Calculated properties

Q: What does LDA give for Na2AgInSe2 [P-6m2]?
A: The density of electronic states g(E) within roughly 0.2 eV on either side of the Fermi level is 0.136 states/eV per atom.

Q: What does LDA give for orthorhombic SnPdY<sub>2</sub> [Amm2] (lattice fixed to that of Y<sub>2</sub>PdGe)?
A: The density of electronic states g(E) within roughly 0.2 eV on either side of the Fermi level is 0.589 states/eV per atom and the mean Fermi velocity ⟨v<sub>F</sub>⟩ is 3.129 10⁵ m/s.

Task: estimate the GAM result for orthorhombic AlCuPt<sub>2</sub> [Cmmm].
Answer: density of electronic states g(E) within roughly 0.2 eV on either side of the Fermi level 0.274 states/eV per atom, mean Fermi velocity ⟨v<sub>F</sub>⟩ 7.961 10⁵ m/s and energy per atom referenced to the I4/mmm structure 41.44 meV atom⁻¹

Q: What does rSCAN give for MnAu2Ga [Fm-3m] (on the lattice of MnCu2Ga)?
A: The density of electronic states g(E) within roughly 0.2 eV on either side of the Fermi level is 0.294 states/eV per atom, the mean Fermi velocity ⟨v<sub>F</sub>⟩ is 9.727 10⁵ m/s, the spin polarization near the Fermi level is -16.47 % and the largest single-site spin moment (m<sub>max</sub>) is 3.679 Bohr magnetons.

Q: What does HSE06 give for cubic Ir<sub>3</sub>Ti [Pm-3m] (lattice fixed to that of TiNi<sub>3</sub>)?
A: The density of electronic states g(E) within roughly 0.2 eV on either side of the Fermi level is 0.371 states/eV per atom and the mean Fermi velocity ⟨v<sub>F</sub>⟩ is 7.634 10⁵ m/s.

Q: What does r2SCAN+rVV10 give for L12 TiPd3 [Pm-3m] (+1.5% biaxial strain in the (111) plane) (remark: doubtful: the average over energy may be far from the value at the Fermi level itself, and can even change the other way)?
A: The density of electronic states g(E) within roughly 0.2 eV on either side of the Fermi level is 0.513 states/eV per atom.

Q: What does LDA (VWN) give for cubic Ni<sub>4</sub>ZnZr [F-43m] (under 2.5 GPa)?
A: The density of electronic states g(E) within roughly 0.2 eV on either side of the Fermi level is 0.605 states/eV per atom.

Task: estimate the WC result for ε-tricobalt nitride (ε_[0001] = +1.5%, uniaxial).
Answer: density of electronic states g(E) within roughly 0.2 eV on either side of the Fermi level 1.236 states/eV per atom, spin polarization near the Fermi level -47.19 % and largest single-site spin moment (m<sub>max</sub>) 0.909 Bohr magnetons

Task: estimate the r2SCAN+SOC result for cubic Ru<sub>3</sub>W [Pm-3m].
Answer: density of electronic states g(E) within roughly 0.2 eV on either side of the Fermi level 0.844 states/eV per atom

Q: What does HSE06 give for cubic dinickel phosphide [Fm-3m]?
A: The density of electronic states g(E) within roughly 0.2 eV on either side of the Fermi level is 0.562 states/eV per atom and the mean Fermi velocity ⟨v<sub>F</sub>⟩ is 6.515 10⁵ m/s.

Task: estimate the r2SCAN+rVV10+SOC result for trigonal W<sub>5</sub>Mo<sub>4</sub> [P-3m1].
Answer: density of electronic states g(E) within roughly 0.2 eV on either side of the Fermi level 0.469 states/eV per atom

Q: What does PBEsol give for orthorhombic IrNiRu<sub>2</sub>Sr<sub>2</sub>As<sub>4</sub> [C222] (-3.6% biaxial strain in (010), no Poisson relaxation)?
A: The density of electronic states g(E) within roughly 0.2 eV on either side of the Fermi level is 0.479 states/eV per atom, the strain energy is 41.43 meV atom⁻¹ and the half-trace of the in-plane stress tensor (compression negative) is -10.60 GPa.

Task: estimate the HSE06 result for L12 SnPt<sub>3</sub> ((111) plane strained biaxially by +0.5%).
Answer: density of electronic states g(E) within roughly 0.2 eV on either side of the Fermi level 0.232 states/eV per atom, mean Fermi velocity ⟨v<sub>F</sub>⟩ 3.578 10⁵ m/s, strain energy 0.779 meV atom⁻¹ and half-trace of the in-plane stress tensor (compression negative) 1.557 GPa

Task: estimate the r2SCAN+SOC result for monoclinic CoZr<sub>2</sub>Si<sub>2</sub> [C2/m] (ε_[100] = -1%, uniaxial).
Answer: density of electronic states g(E) within roughly 0.2 eV on either side of the Fermi level 0.660 states/eV per atom

Task: estimate the WC result for trigonal Cu<sub>2</sub>Ni [P-3m1] (ε_[11-20] = +0.75%, uniaxial).
Answer: density of electronic states g(E) within roughly 0.2 eV on either side of the Fermi level 0.597 states/eV per atom and mean Fermi velocity ⟨v<sub>F</sub>⟩ 4.741 10⁵ m/s

Task: estimate the WC result for cubic ZnPdRhY [F-43m].
Answer: density of electronic states g(E) within roughly 0.2 eV on either side of the Fermi level 0.528 states/eV per atom and mean Fermi velocity ⟨v<sub>F</sub>⟩ 4.267 10⁵ m/s